Calculated properties

Crystal  Case  Method  Remark  Arrhenius activation energy referenced to the adsorbed state at 250 °C [eV]  log10(k/s⁻¹) from the adsorbed state at 250 °C  Decadic logarithm of the reverse reaction rate constant, k in s⁻¹, at 250 °C  log10 of the reactive sticking coefficient at 250 °C
methylated amorphous SiO2 (a model of SiOCH), with 2.8 Si-CH3 and 1.4 OH per nm²  reaction O-H* + SiMe3Cl → O-SiMe3* + HCl (SiMe3Cl = chlorotrimethylsilane), 1.45 nm² cell, gas at 10 Pa  transition-state theory on rev-vdW-DF2//r2SCAN+rVV10  this method missed its lab check on sticking probabilities; one patch of a glass that a learned potential made; the slab may have a lower form  1.29  -0.8  -1.7  -12.6